r2SCAN meta-GGA predicts that Zr3Au2Al (P4/mmm) has a d_NN(Zr–Al) of 2.97 Å and a d_NN(Zr–Au) of 2.98 Å. r2SCAN+rVV10 predicts that ULaCa2S6 (R3) has a d_NN(U–S) of 2.63 Å, a d_NN(Ca–S) of 2.77 Å and a d_NN(La–S) of 2.82 Å. r2SCAN meta-GGA predicts that GaCo3Mn2 (P-3m1) has a d_NN(Mn–Co) of 2.45 Å and a d_NN(Co–Ga) of 2.47 Å. r2SCAN meta-GGA gives CsSiBO4 (Pna2_1) a d_NN(B–O) of 1.46 Å, a d_NN(Si–O) of 1.61 Å and a d_NN(Cs–O) of 2.99 Å. r2SCAN meta-GGA gives AgTlF5 (Immm) a d_NN(Ag–F) of 2.01 Å and a d_NN(Tl–F) of 2.11 Å. r2SCAN+rVV10 gives Ba2(CN2)Br2 (C2/m) a d_NN(C–N) of 1.23 Å, a d_NN(Ba–N) of 2.78 Å and a d_NN(Ba–Br) of 3.25 Å. r2SCAN meta-GGA gives CoLa2 (C2/m) a shortest Co–Co bond length of 2.56 Å and a d_NN(La–Co) of 2.59 Å. r2SCAN meta-GGA gives HfPd5Zn4 (P4/mmm) a d_NN(Pd–Zn) of 2.62 Å and a d_NN(Hf–Pd) of 2.86 Å. r2SCAN meta-GGA gives Tm5Ge3C (P6_3/mcm) a d_NN(Tm–C) of 2.42 Å and a d_NN(Tm–Ge) of 2.96 Å. r2SCAN meta-GGA predicts that Pt9FeY2 (P4/mmm) has a d_NN(Fe–Pt) of 2.72 Å, a shortest Pt–Pt bond length of 2.72 Å and a d_NN(Y–Pt) of 2.86 Å. r2SCAN+rVV10 predicts that C36H26Cl2N2O8 (P-1) has a d_NN(H–O) of 1.06 Å, a d_NN(H–N) of 1.07 Å, a d_NN(C–H) of 1.08 Å, a d_NN(C–O) of 1.22 Å, a shortest C–C bond length of 1.35 Å and a d_NN(C–Cl) of 1.74 Å. r2SCAN meta-GGA gives CuPt3Ni2 (P4/mmm) a d_NN(Ni–Pt) of 2.60 Å and a d_NN(Pt–Cu) of 2.65 Å. r2SCAN meta-GGA predicts that Ir2TiMg (Fm-3m) has a d_NN(Mg–Ir) of 2.66 Å and a d_NN(Ti–Ir) of 2.66 Å. r2SCAN+rVV10 gives DyLiRb2Cl6 (P2_1/c) a d_NN(Li–Cl) of 2.54 Å, a d_NN(Dy–Cl) of 2.61 Å and a d_NN(Rb–Cl) of 3.34 Å. r2SCAN+rVV10 gives BaCaAsF (P4/nmm) a d_NN(Ba–F) of 2.66 Å and a d_NN(Ca–As) of 2.91 Å. r2SCAN meta-GGA predicts that Mn5V4Si (P4/mmm) has a d_NN(Mn–Si) of 2.51 Å and a d_NN(V–Mn) of 2.54 Å. r2SCAN meta-GGA gives In3CuPt2YGd2 (Amm2) a d_NN(Cu–In) of 2.70 Å, a d_NN(Pt–In) of 2.92 Å, a d_NN(Gd–Pt) of 2.99 Å and a d_NN(Y–Pt) of 3.00 Å. r2SCAN meta-GGA predicts that Ca2AsPO7 (Cm) has a d_NN(P–O) of 1.53 Å, a d_NN(As–O) of 1.66 Å and a d_NN(Ca–O) of 2.28 Å. r2SCAN meta-GGA predicts that Sc5Y4 (Fmmm) has a shortest Sc–Sc bond length of 3.26 Å and a d_NN(Y–Sc) of 3.27 Å. r2SCAN meta-GGA gives elpasolite GdNaRb2F6 a d_NN(Gd–F) of 2.20 Å, a d_NN(Na–F) of 2.25 Å and a d_NN(Rb–F) of 3.15 Å. r2SCAN meta-GGA gives ScTiNi4 (F-43m) a shortest Ni–Ni bond length of 2.38 Å, a d_NN(Sc–Ni) of 2.80 Å and a d_NN(Ti–Ni) of 2.80 Å. r2SCAN meta-GGA gives MnU2C3 (Immm) a d_NN(Mn–C) of 1.90 Å and a d_NN(U–C) of 2.34 Å. r2SCAN meta-GGA predicts that PtIr2Mo2B5 (Imm2) has a shortest B–B bond length of 1.78 Å, a d_NN(Ir–B) of 2.18 Å, a d_NN(Mo–B) of 2.19 Å and a d_NN(Pt–B) of 2.23 Å. r2SCAN meta-GGA gives PbPF6Br (P1) a d_NN(P–F) of 1.58 Å, a d_NN(Pb–F) of 2.55 Å and a d_NN(Pb–Br) of 2.88 Å.